Simulation summary

| Compound | Space group | System | Method | Result |
|---|---|---|---|---|
| In3NiPd | P3m1 | - | DFT-PBEsol | density of states N(E) averaged over approximately E_F ± 0.2 eV 0.305 states/eV per atom |
| NiHfSi4 (11-20) | R-3m | film thickness 5.5 Å | DFT-PBEsol | work function Φ 4.57 eV |